* Y4N2Se2S in C2/m: r2SCAN electron density of states mass 2.2 m_e, effective density of conduction states at 300 K 8.3e+19 per cm³, distance to the next conduction band 1.24 eV, hole mass 0.93 m_e, hole density of states mass 1.2 m_e, effective density of valence states at 300 K 3.5e+19 per cm³
* CaPuO2I in P2_1/m: r2SCAN energy above hull 6 meV/atom, cohesive energy 5.37 eV/atom, density 6.37 g/cm³, formation energy with spin-orbit coupling -2.892 eV/atom
* AgMnTe2 in P21/m: r2SCAN+rVV10 net moment 1.00 μB per atom
* Ba2Sr3Pd2 in C2/m: r2SCAN mean interband ε2 from 800 to 2500 nm 28
* Rh5Be6Zn in Immm: r2SCAN colour CIELAB (L*) 77, colour CIELAB (a*) 0.00, colour CIELAB (b*) -1, colour CIELAB (C*) 1
* RbNaSO4 in P2_1/m: r2SCAN electron mass (at 7° from [101]) 0.50 m_e, electron mass (across that direction) 0.51 m_e
* Mn2TaTe6 in C2/m: r2SCAN+rVV10 elastic constant (C46) 8.9 GPa
* LaMnC2 in Amm2: r2SCAN colour CIELAB (L*) 73, colour CIELAB (a*) 0.00, colour CIELAB (b*) 5, colour CIELAB (C*) 5
* MgTiAu6 in C2/m: r2SCAN field gradient Vzz (Mg) 0.38 ×10²¹ V/m², field gradient's asymmetry (Mg) 0.30, quadrupole coupling size (Mg) 1.82 MHz, highest NQR line (Mg) 0.537 MHz, field gradient Vzz (Ti) 1.76 ×10²¹ V/m², field gradient's asymmetry (Ti) 0.63
* EuBi3O4Cl3 in I4mm: r2SCAN+rVV10 electrons per atom (filled shells, Bi 6p) 1.5, band centre from the Fermi level (filled shells, Bi 6p) -6.43 eV, electrons per atom (filled shells, O 2p) 4.7, band centre from the Fermi level (filled shells, O 2p) -5.35 eV, electrons per atom (filled shells, Cl 3p) 5.5, band centre from the Fermi level (filled shells, Cl 3p) -5.18 eV
* YScV2O8 in I-4m2: r2SCAN energy above hull 17 meV/atom, cohesive energy 6.55 eV/atom, density 4.02 g/cm³
* ZrFeNiSi2 in I-4m2: r2SCAN resistivity times mean free path along worst axis 20.0 ×10⁻¹⁶ Ω m²
* Sc2AuZn16 in R3m: r2SCAN states at the Fermi level per eV per atom of its element (Sc 3d) 1.02, states at the Fermi level per eV per atom of its element (Au 5d) 0.052, states at the Fermi level per eV per atom of its element (Zn 3d) 0.006
* La3CoGe in P2_1/m: r2SCAN reflectance (450 nm) 52 %, reflectance (550 nm) 52 %, reflectance (633 nm) 51 %, reflectance (650 nm) 51 %
* Pd4AgAu3 in P2/m: r2SCAN energy of formation -0.08 eV per atom
* KPbGaF6 in P312: r2SCAN calculated least direct gap 5.04 eV, calculated band gap with spin-orbit coupling 4.46 eV